DFT results

crystal  space group  functional  result
NaLaPo2  R-3m, no. 166  r2SCAN+rVV10  formation enthalpy -1.38 eV/atom
calcium aluminum phosphide Ca3Al2P4  C2/c, no. 15  DFT-HSE06  calculated bandgap energy 1.93 eV
SiO2(0.4 nm)/HfO2(2.5 nm)/HfN heterostructure whose capping and oxygen planes respectively contain 2 Al and 2 N atoms  -  Ours   (LDA)  threshold voltage 0.181 V; log₁₀ of the gate current density J_g -4.74 A/cm²; effective work function 4.38 eV; W_sep 6.49 J m⁻²
cobalt thallium phosphide Co2TlP2  I4/mmm, no. 139  DFT-r2SCAN  ρ 7.26 g/cm^3; E_compound − E_competing phases 117 meV atom⁻¹; cohesive energy (E_coh) 3.95 eV/atom; DOS at the Fermi level 0.46 per eV per atom